Calculated properties

HSE06 predicts that Ir_Cd in hexagonal CdS has a spectral width of the emission at T = 300 K (e⁻ capture, initial q = +1) of 0.38 eV.

HSE06 ΔSCF predicts that an O atom (bonded to 1 Si at 1.63 Å and 1 Hf at 1.96 Å with an angle of 128°; 4.2 Å from the defect's centre; 2.0 Å into the amorphous SiO2 from the SiO2/HfO2 interface nearest the channel's upper face) at a Si dangling bond (backed by two Si and one Ge) with added Cl (charge 0; 0.5 Å into the amorphous SiO2 from the Si0.75Ge0.25/SiO2 interface at the channel's upper face) in a stack of HfO₂ with an interfacial layer of SiO₂ on Si₀.₇₅Ge₀.₂₅(001) strained to match silicon (remark: atoms' shifts narrowly missed their lab check; one small model of the interface; the alloy is an ordered stand-in) has an O 1s core-level shift relative to the mean binding energy inside the defect-free amorphous SiO₂ on the channel's upper face of -0.75 eV.